Calculated properties

With HSE12, we obtain for a neutral C interstitial in Ca3HfPd4 [P4/mmm] (32-atom cell) a mean density of states in a window of roughly ±0.4 eV centred on EF of 0.349 states/eV per atom.